Cl₄Cs₂F₂Se (I4/mmm) by r²SCAN => calculated bandgap 2.78 eV
thortveitite-type O₇Sc₂Si₂, P = 3 GPa by HSE06+BSE => ground-state direct-exciton binding energy 1.150 eV, first bright exciton energy EX 5.922 eV, refractive index at 589 nm including excitonic effects 1.878 [measured: O7Sc2Si2 (thortveitite, C2/m) at ambient pressure: refractive index 1.756 (single crystal, at 589 nm, least principal value)]
RbTlTeSe4 (Cm) by r²SCAN (remark: doubtful) => average high-frequency dielectric constant 9.073, long-wavelength refractive index n∞ averaged over polarisation directions 3.012
Zn2Ge (Fm-3m) by r²SCAN => volume 17.6 Å^3/atom